Computed values

monoclinic SrAuO$_{2}$ (space group C2/m, no. 12), uniaxial [010] strain of -1.5%, laterally clamped by MS-B86bl => average electron effective mass 0.54 m_e
orthorhombic BaFeNiP$_{2}$ (space group F222, no. 22) by BLYP => density of states within about 0.4 eV of the Fermi energy 0.629 states/eV per atom, largest single-site spin moment (m$_{max}$) 1.383 Bohr magnetons
orthorhombic ZnSnAsP (space group I2$_{1}$2$_{1}$2$_{1}$, no. 24) by PBEsol+U => hole effective mass (harmonic mean over directions) 0.102 m_e
D03-ordered Fe$_{3}$Al, -0.75% [110] uniaxial strain by HSE => theoretical E$_{gap}$ 0.00 eV [experimental value: unstrained Fe3Al (Fm-3m): band gap 0 eV (metallic, no gap)]
Au1 Eu1 Ge1 Zn2 (space group I4mm) by r²SCAN => incompressibility 80 GPa
Li2LuMnSe4 (space group P2/m) by r²SCAN => net spin moment 0.50 μB/atom
C9H8BrNS (space group P-1), at 0.5 GPa by vdW-DF-C09 (remark: doubtful: the cells may differ in a second way, such as a distortion that only some of them made, so their differences needn't come from the stated change) => average electron effective mass 2.16 m_e
Sr2Ni6Sn (space group C2/m), -1% uniaxial strain along [100] by HSE03 => cell volume per atom 16.8 Å^3/atom
tetragonal SrZrO$_{3}$ (space group I4/mcm, no. 140) by TASK (remark: doubtful) => hole effective mass (harmonic mean over directions) 2.541 m_e
vacancy-ordered double perovskite TiCs₂I₆ by N12 (remark: doubtful) => average ε$_{∞}$ 4.999, long-wavelength refractive index n$_{∞}$ averaged over polarisation directions 2.236
monoclinic Mg$_{2}$Ta$_{2}$O$_{7}$ (space group C2/m, no. 12) by mBJ => E$_{onset}$ (α = 10 μm⁻¹) 5.819 eV, power reflection coefficient at 589 nm 7.859 %, RI at 589 nm 1.779, absorption index k at 589 nm 0.000, RI at 193 nm 2.195, absorption index k at 193 nm 0.516
tetragonal Fe$_{2}$Ni$_{9}$Sn (space group P4/mmm, no. 123) by rVV10 => net spin moment 0.86 μB/atom
RhCo3Ag3Au (space group P-4m2) by r²SCAN (remark: doubtful: it relaxed to a cell whose proportions differ from the given one's by over 8%) => cell volume per atom 14.9 Å^3/atom
tetragonal ordered Sr$_{0.5}$Ca$_{0.5}$B$_{2}$C$_{2}$ (space group P4/nbm, no. 125) by LAK => theoretical E$_{gap}$ 0.68 eV
monoclinic ordered In$_{0.1}$Ga$_{0.1}$Al$_{0.8}$As$_{0.4}$P$_{0.6}$ (space group Pm, no. 6), (001)-plane biaxial strain: +1.5% by r2SCAN50 => theoretical E$_{g}$^dir 4.250 eV
orthorhombic BaPbNCl (space group Pmm2, no. 25), under an applied pressure of 4.5 GPa by vdW-DF3-opt1 => cell volume per atom 24.1 Å^3/atom